Calculated properties

The point defect Mn_Si in diamond cubic Si [Fd-3m, no. 227] (ground-state configuration in each charge state) was studied in HSE06 hybrid DFT (remark: it may have changed its form), where its Fermi level above E_V at which the stable charge state changes between 0 and -1, for the lowest-energy defect orientation at -1% strain under uniaxial stress along [110] equals 0.532 eV and its Fermi level above E_V at which the stable charge state changes between 0 and -1, for the lowest-energy defect orientation at +1% strain under uniaxial stress along [110] equals 0.609 eV. The point defect Cu_Ge in alpha-Ge (ground-state configuration in each charge state) was studied in HSE06 hybrid DFT (remark: the spin is unsure; it may have changed its form), where its Fermi level above E_V at which the stable charge state changes between -1 and -2, for the lowest-energy defect orientation at -1% strain under uniaxial stress along [110] equals 0.318 eV. The point defect V_As in zincblende AlAs [F-43m, no. 216] (ground-state configuration in each charge state) was studied in HSE06 hybrid DFT (remark: it may have changed its form; not checked against measurements), where its Fermi level above E_V at which the stable charge state changes between +3 and +1, for the lowest-energy defect orientation at -1% strain under uniaxial stress along [110] equals 0.232 eV.